Calculated properties

Task: estimate the LDA result for a neutral indium-site vacancy (next to 1 As and 3 Sb) in In2Ga2As3Sb [#156] (calculated in a cell of 32 atoms) (remark: doubtful).
Answer: M_tot per cell 0.000 μB and max. atomic spin moment m_s 0.000 μB

Task: estimate the PBE result for a neutral oxygen-site vacancy (site 3 of 3) in ZrTi3O8 [#21] (calculated in a cell of 36 atoms) (remark: doubtful: the moment doesn't fit the electron count, so bands are partly filled on this k-mesh).
Answer: M_tot per cell 1.472 μB and max. atomic spin moment m_s 0.169 μB

Task: estimate the r2SCAN result for a substitutional bismuth impurity at the silicon site (site 1 of 2) in HfZrSi2O8 [#119] (substituted fraction x = 1/6).
Answer: M_tot per cell 1 μB and max. atomic spin moment m_s 0.282 μB

Task: estimate the HSE06+D3(BJ) result for a substitutional phosphorus impurity at the sulfur site (site 2 of 3) in SnSSe [#156] (substituted fraction x = 1/12) (remark: doubtful).
Answer: M_tot per cell 1 μB and max. atomic spin moment m_s 0.245 μB

Task: estimate the r2SCAN result for neutral antisite antimony on the gallium sublattice (site 5 of 5) in InGa5As5Sb [#156] (calculated in a cell of 36 atoms) (remark: doubtful).
Answer: M_tot per cell 0.222 μB and max. atomic spin moment m_s 0.030 μB

Q: What does r²SCAN+D4 give for a substitutional mercury impurity at the gallium site (site 5 of 5) in In2Ga5AlSe8 [#156] (substituted fraction x = 1/20) (remark: doubtful: the moment doesn't fit the electron count, so bands are partly filled on this k-mesh)?
A: The M_tot per cell is 0.556 μB and the max. atomic spin moment m_s is 0.035 μB.

Task: estimate the PBE result for a substitutional antimony impurity at the tellurium site in WMoS3Te [#156] (substituted fraction x = 1/4) (remark: doubtful: the moment doesn't fit the electron count, so bands are partly filled on this k-mesh).
Answer: M_tot per cell 0.614 μB and max. atomic spin moment m_s 0.092 μB

Task: estimate the LDA result for N substituting for O (site 3 of 3) in α-CdSO4 [Pmn21] (1 in 16).
Answer: M_tot per cell 1 μB and max. atomic spin moment m_s 0.813 μB